crystal  symmetry  system  method  result
monoclinic Ge1 Mo2 Se6  C2/m, No. 12  -  r2SCAN+rVV10  ρ 6.173 g/cm³; avg. NN distance r_NN 2.517 Å; lattice constant a 14.47 Å; cell parameter along the b axis 3.374 Å; c-axis lattice parameter 8.757 Å; conventional unit-cell parameter β 111.7 degrees
SiS2  I4/mcm  -  M05  strong-absorption onset (α = 10 μm⁻¹) 6.067 eV; reflectivity R(λ = 589 nm) 11.11 %; optical constant n at 589 nm 2.000; k at 589 nm 0.000; optical constant n at 193 nm 2.694; k at 193 nm 0.323
ScMo2AlIn3  Cmmm  Cmmm order with 50% unlike pairs  hybrid DFT (HSE06)  D(E) averaged from about 0.4 eV below to about 0.4 eV above E_F 0.421 states/eV per atom
elpasolite Cs2AgBiCl6  -  -  DFT (PBEsol)  electron band mass 0.37 m_e